Simulation summary

crystal; space group; method; remark; maximum spin magnetic moment on a single atom [μB]
BiClMnS2; Pnma; r2SCAN+rVV10; not the ground state; 4.535
Li2NbO6Os; R-3; HSE06 hybrid DFT; not the ground state; 1.417